VASP (mBJ) predicts that 3C-BN (thickness 10 µm, doping 1e16 cm⁻³) (remark: an upper limit) has a log10 of the tunnelling current at breakdown of -20 A/cm².

Our DFT code (LDA) gives Si(110) covered with 3 atomic planes of ZnS and topped with Zn an electron barrier of 0.715 eV and a work of separation of 1.57 J/m².